Calculated properties

HSE06 run on O interstitial in 3:1:2 (In:Ga:Zn) amorphous In-Ga-Zn oxide (remark: a learned potential made the glass; not checked against measurements, and a related check on crystals missed) finished: std. dev. among sites of the 0/-2 transition energy level w.r.t. the VBM = 0.14 eV